First-principles data

SnSi2N4 in P2_1/m, (010)-oriented surface, 4.6 Å film / PBEsol (remark: doubtful: the gap is so narrow that the bands may be crossed or inverted) / calculated smallest direct gap: 0.113 eV
AuCu3Sn4 in P-3m1 / PBE / density of states within about 0.2 eV of the Fermi level: 0.351 states/eV per atom